DFT results

DFT (r2SCAN) run on Ti_Ru substitutional defect at the Σ7 (321)[-111] symmetric tilt GB in RuAl (CsCl type), replacing Ru at the most open boundary site, coverage of one solute atom per 1.00 nm² (remark: not checked against measurements) finished: segregation energy from a substitutional site in bulk RuAl (negative if bound) = -0.26 eV
DFT-PBEsol run on substitutional Cu on Ru sites at the RuAl(110)/O-terminated α-quartz SiO2(0001) coincidence interface, Γ = 1/1.26 atoms/nm², 10:6 interface supercell, twisted by 0°, SiO2 lattice strained 1.1% and -1% (remark: not checked against measurements; an idealized interface, with no sites tried inside the SiO2; the partner has distorted; the interface was relaxed in a higher electronic state) finished: segregation energy from a substitutional site in bulk RuAl (negative if bound) (most stable site) = -1.15 eV
DFT (r2SCAN) run on Mo substituting for Ru at the coincidence interface of RuAl(110) with Si-terminated 3C-SiC(111), solute replacing the most open Ru atom, one per 1.64 nm², 13:20 surface-cell coincidence, 16.1° rotation, strain on SiC 0.8% and -1.3% (remark: not checked against measurements; an idealized interface, with no sites tried inside the SiC; the host has moments that may be an artifact) finished: segregation energy from a substitutional site in bulk RuAl (negative if bound) = -0.37 eV
DFT (r2SCAN) run on atom of manganese replacing ruthenium at the coincidence interface joining the (110) face of RuAl to the (0001) face of titanium, Γ = 1/1.26 atoms/nm², 10:18 interface supercell, twisted by 5.3°, Ti lattice strained -2.2% and -4.2% (remark: not checked against measurements; an idealized interface, with no sites tried inside the Ti) finished: segregation energy from a substitutional site in bulk RuAl (negative if bound) (most stable site) = 0.12 eV